DFT results

crystal, symmetry, case, theory, computed Eg (direct) [eV]
chlorine azide, "Cmc2_1, no. 36", at 8 GPa, GW (G0W0 from PBE), 4.471
Ge2STe, "R3m, no. 160", at 2 GPa, HSE, 0.777